Calculated properties

At the PBE0-D3(BJ) level, the gas-phase reaction NbF5(AsH3) → NbF5 + AsH3 shows a Nb-As bond length to the leaving ligand in the reactant of 2.928 Å, a total Wiberg-Mayer bond order to the leaving ligand of 0.32, a relaxed force constant of the dissociating bond of 42 N/m, an atoms-in-molecules (AIM) charge on the leaving ligand in the reactant of 0.15 e and a D_e to unrelaxed fragments of 71 kJ/mol.